ScAgPtZn in F-43m, on the lattice of ScRhPtZn / DFT (PBEsol) / density of states within about 0.2 eV of the Fermi level: 0.460 states/eV per atom / mean Fermi velocity: 6.611 10⁵ m/s / Drude plasma energy (mean over directions): 6.103 eV / resistivity times mean free path, ρλ (mean over directions): 9.156 10⁻¹⁶ Ω m²
Mo₂Ru₃Ni in P3m1, trigonal, +2.25% [112̄0]/[11̄00] shear strain / HISS / density of states within about 0.2 eV of the Fermi level: 0.721 states/eV per atom / energy relative to the unstrained cell: 2.139 meV/atom / shear stress: 2.155 GPa